Relaxed structures from a DFT study of Ni on Ti's site in TiO2 (I41/amd)

They can include metastable forms, forms that only their symmetry keeps from distorting, and reference structures, such as a clean host or a free molecule. Many lattices were held, and may come from another functional. Learned potentials proposed many of the starting structures, and made any amorphous part.

A supercell with the defect (1 Ni, 108 O and 53 Ti atoms), relaxed in r2SCAN:
162
Lattice="-3.7775 7.5551 9.5809 -7.5551 3.7775 -9.5809 -13.2214 -1.8888 4.7904" pbc="T T T"
O -7.555 2.833 -6.516
O -15.092 2.837 -6.401
O -11.296 2.835 -6.442
Ti -13.211 2.839 -6.014
Ti -9.435 2.837 -6.04
Ti -5.674 2.833 -6.044
O -13.201 4.721 -5.585
O -9.436 4.723 -5.587
O -16.992 2.839 -4.009
O -13.213 2.834 -4.015
O -9.419 2.832 -4.033
O -5.702 2.832 -4.035
O -9.465 6.611 -3.994
Ti -16.99 4.72 -3.59
Ti -13.208 4.718 -3.595
Ti -9.446 4.714 -3.601
O -15.099 4.718 -3.184
O -11.327 4.711 -3.176
O -7.56 4.726 -3.187
O -17.03 0.939 -1.649
O -13.23 0.946 -1.614
O -9.448 0.949 -1.609
O -1.889 0.937 -1.598
O -5.67 0.951 -1.614
O -20.776 4.725 -1.588
O -16.989 4.718 -1.602
O -13.21 4.727 -1.6
O -9.447 4.726 -1.602
O -5.668 4.713 -1.614
O -13.218 8.502 -1.592
O -9.444 8.508 -1.592
Ti -15.115 0.939 -1.222
Ti -11.332 0.943 -1.198
Ti -7.557 0.944 -1.204
Ti -3.782 0.957 -1.205
Ti -18.875 4.718 -1.195
Ti -15.1 4.713 -1.198
Ti -11.327 4.726 -1.173
Ti -7.557 4.719 -1.201
Ti -11.333 8.507 -1.141
O -18.891 2.83 -0.804
O -15.115 2.822 -0.796
O -11.334 2.841 -0.781
O -7.559 2.832 -0.791
O -3.779 2.837 -0.793
O -18.882 6.61 -0.789
O -15.106 6.602 -0.793
O -7.551 6.605 -0.793
O -11.328 6.642 -0.747
O -11.333 10.388 -0.668
O -15.099 0.939 0.78
O -11.343 0.945 0.792
O -7.555 0.945 0.788
O -3.783 0.951 0.78
O -18.884 4.715 0.789
O -15.106 4.711 0.789
O -11.335 4.729 0.807
O -7.555 4.719 0.789
O -15.114 8.49 0.781
O -11.334 8.533 0.855
Ti -18.89 2.821 1.186
Ti -15.106 2.82 1.199
Ti -11.338 2.836 1.209
Ti -7.554 2.831 1.199
Ti -3.777 2.833 1.198
Ti -22.672 6.613 1.209
Ti -18.888 6.606 1.195
Ti -15.109 6.602 1.194
Ti -11.332 6.635 1.238
Ti -7.551 6.607 1.197
Ti -15.079 10.387 1.154
Ni -11.333 10.388 1.198
O -13.185 10.389 1.54
O -17 2.819 1.6
O -13.222 2.826 1.619
O -9.447 2.835 1.612
O -5.668 2.838 1.608
O -20.78 6.6 1.604
O -16.999 6.606 1.601
O -13.228 6.604 1.614
O -9.437 6.606 1.614
O -11.331 -0.95 3.199
O -15.109 2.814 3.188
O -11.338 2.817 3.198
O -7.554 2.832 3.189
O -3.781 2.836 3.188
O -18.887 6.61 3.182
O -15.114 6.602 3.186
O -11.334 6.6 3.201
O -7.549 6.607 3.189
Ti -13.225 -0.952 3.646
Ti -9.445 -0.932 3.585
Ti -17.005 2.836 3.589
Ti -13.227 2.824 3.617
Ti -9.445 2.837 3.596
Ti -5.669 2.839 3.597
Ti -1.901 2.837 3.6
Ti -20.78 6.601 3.589
Ti -17.003 6.613 3.59
Ti -13.234 6.612 3.6
Ti -9.434 6.613 3.596
Ti -5.663 6.613 3.597
O -13.223 0.909 4.046
O -9.435 0.947 3.999
O -16.998 4.721 3.996
O -13.225 4.705 4.006
O -9.444 4.721 4.003
O -5.657 4.724 4.008
O -20.767 8.502 3.984
O -16.982 8.506 3.987
O -13.216 8.499 3.986
O -9.452 8.5 3.987
O -13.224 -0.98 5.645
O -17.003 2.835 5.578
O -13.223 2.82 5.598
O -9.439 2.833 5.585
O -5.652 2.834 5.585
O -20.771 6.604 5.571
O -17.001 6.614 5.573
O -13.231 6.61 5.577
O -9.434 6.614 5.582
O -5.67 6.615 5.582
Ti -20.801 8.5 5.948
Ti -13.219 0.916 6.032
Ti -16.997 4.722 5.986
Ti -13.22 4.713 5.992
Ti -9.439 4.722 5.991
Ti -5.654 4.724 5.999
Ti -17.002 8.506 5.977
Ti -13.224 8.505 5.975
Ti -9.445 8.507 5.977
O -22.699 8.501 6.33
O -11.323 0.948 6.404
O -15.117 0.951 6.407
O -18.885 4.722 6.397
O -15.111 4.723 6.398
O -11.332 4.726 6.395
O -7.549 4.719 6.396
O -3.777 4.758 6.43
O -18.895 8.503 6.379
O -15.111 8.51 6.394
O -11.337 8.494 6.392
O -7.555 8.521 6.39
O -16.997 4.726 7.976
O -13.221 4.719 7.978
O -9.443 4.717 7.975
Ti -15.111 4.724 8.388
Ti -11.331 4.72 8.384
Ti -7.551 4.71 8.381
O -15.117 2.837 8.8
O -18.892 6.614 8.787
O -15.114 6.615 8.795
O -11.329 6.611 8.788
O -7.557 6.611 8.774
O -15.104 4.726 10.375
O -11.336 4.721 10.372
Ti -18.879 6.613 10.787
Ti -15.115 6.613 10.791
Ti -11.322 6.61 10.775
O -16.998 6.586 11.219
O -13.22 6.62 11.189
O -9.43 6.612 11.168
